Calculated properties

anatase TiO$_{2}$, substitutional Co on the Ti site, charge +1, spin 1, about Cs symmetry, nucleus: Ti with 6 O at 1.93 to 1.97 Å, 3.72 Å from the atom with the most spin; r2SCAN on HSE06 geometries (remark: not checked against measurements; a lower, rearranged state exists); nuclear quadrupole coupling constant C$_{Q}$ of ⁴⁷Ti 10.8 MHz